At the r²SCAN level, orthorhombic GaY2 (Pnma, #62) shows a plasma frequency of 2.00 eV, a rms Fermi velocity of 2.45 ×10⁵ m/s, a resistivity times mean free path of 33.0 ×10⁻¹⁶ Ω m², a lowest plasma frequency of 1.76 eV, a highest plasma frequency of 2.27 eV and a resistivity times mean free path along best axis of 24.8 ×10⁻¹⁶ Ω m².

At the r²SCAN level, Co2Ni9Zn (P4/mmm) shows a log moment slope with log volume of 0.55 and a hydrostatic bulk modulus of 209 GPa.

According to r²SCAN, trigonal Cu3MgLa2 (P-3m1, #164) has a nearest neighbours (Mg–Cu) of 2.75 Å and a nearest neighbours (La–Cu) of 2.97 Å.

According to r²SCAN, Y6ON5 (C2/m) has a bulk modulus of 169 GPa.

According to r²SCAN, orthorhombic WTiSi (Pnma, #62) has a formation energy of -0.57 eV/atom.

At the r²SCAN level, monoclinic Bi4Pt2Rh (C2/m, #12) shows an electrons per atom (filled shells, Bi 6p) of 3.1 and a band centre from the Fermi level (filled shells, Bi 6p) of -3.39 eV.

According to r2SCAN+U, tetragonal NpInFeO6 (P42nm, #102) has an electrons per atom (filled shells, Fe 3d) of 5.6, a band centre from the valence band top (filled shells, Fe 3d) of -5.93 eV, an electrons per atom (filled shells, In 5s) of 0.5, a band centre from the valence band top (filled shells, In 5s) of -5.56 eV, an electrons per atom (filled shells, In 5p) of 0.7 and a band centre from the valence band top (filled shells, In 5p) of -3.66 eV.

According to r²SCAN, monoclinic AuAg3Sr3 (C2/m, #12) has a plasma frequency of 3.34 eV, a rms Fermi velocity of 4.77 ×10⁵ m/s, a resistivity times mean free path of 23.8 ×10⁻¹⁶ Ω m², a lowest plasma frequency of 2.97 eV, a highest plasma frequency of 3.82 eV and a resistivity times mean free path along best axis of 21.1 ×10⁻¹⁶ Ω m².

According to r²SCAN, orthorhombic SnAuSc4N (Cmcm, #63) has a nearest neighbours (Sc–N) of 2.19 Å, a nearest neighbours (Sc–Au) of 2.77 Å and a nearest neighbours (Sc–Sn) of 2.88 Å.

At the r2SCAN+U level, gamma-UNa2F6 shows a shear modulus of 24.7 GPa, a Young's modulus of 63.8 GPa, a Poisson ratio of 0.29, a density of 5.30 g/cm³, a hydrostatic bulk modulus of 50.4 GPa and a universal anisotropy index of 1.6. In experiments on UNa2F6 (Immm), the density is 5.06 g/cm³ (γ, orthorhombic, X-ray diffraction).

At the r²SCAN level, monoclinic Zr4HfN (C2/c, #15) shows an absorption of a small sphere in water (400 to 700 nm) of 15 μm²/μm³ and an absorption of a small sphere in water (700 to 1350 nm) of 4.5 μm²/μm³.

At the r²SCAN level, monoclinic Ag3Y2SbSe6 (C2/m, #12) shows a bulk over shear modulus of 3.34, a longitudinal sound speed of 3.70 km/s, a transverse sound speed of 1.71 km/s, a mean sound speed of 1.93 km/s, a Debye temperature of 199 K and a minimum lattice thermal conductivity of 0.48 W/(m K).

According to r²SCAN, orthorhombic NbLi2Cl6 (Pnnm, #58) has a formation energy of -1.76 eV/atom.

At the r²SCAN level, K2NaRhF6 (Fm-3m) shows a mean Bader charge (K) of 0.91 e, a mean Bader charge (Na) of 0.90 e, a mean Bader charge (Rh) of 1.65 e and a mean Bader charge (F) of -0.73 e.

According to r²SCAN, tetragonal ZnAuRhTa (P4mm, #99) has a mean Bader charge (Ta) of 1.19 e, a mean Bader charge (Rh) of -0.85 e, a mean Bader charge (Au) of -0.79 e and a mean Bader charge (Zn) of 0.45 e.

According to r²SCAN, AcBO3 (Pnma) has a volume of 13.5 Å³/atom.

At the r²SCAN level, orthorhombic TlNi2Y (Pmma, #51) shows a formation energy of -0.33 eV/atom.

According to HSE, double perovskite TbKCs2Cl6 (remark: 4f levels left out) has a calculated band gap of 6.60 eV.

At the r²SCAN level, monoclinic Ga2Ag4Sc3 (C2/m, #12) shows a reflectance (450 nm) of 44 %, a reflectance (550 nm) of 50 %, a reflectance (633 nm) of 55 % and a reflectance (650 nm) of 55 %.

According to r²SCAN, CrMn3 (P-4m2) has a reflectance (450 nm) of 49 %, a reflectance (550 nm) of 49 %, a reflectance (633 nm) of 48 % and a reflectance (650 nm) of 49 %.

At the r²SCAN level, tetragonal Zn3CuLa2Ge4 (P-4m2, #115) shows a width of hyperbolic range of 0.21 eV and a mean interband ε2 from 800 to 2500 nm of 30.

According to r²SCAN, orthorhombic Al2CuRu (Cmme, #67) has a resistivity times mean free path along worst axis of 22.5 ×10⁻¹⁶ Ω m².

According to r2SCAN shifted to the HSE06 gap, rhombohedral Ge3Ir2Te3 (R-3, #148) has a refractive index at long wavelengths of 3.85, an electronic permittivity of 14.8, a refractive index at 589 nm of 4.71, a birefringence at long wavelengths of 0.001, a birefringence at 589 nm of 0.004 and an onset of direct absorption at 1 per μm of 1.34 eV.

According to r2SCAN+U+rVV10, monoclinic CrHCl4 (C2/c, #15) has a formation energy of -1.08 eV/atom.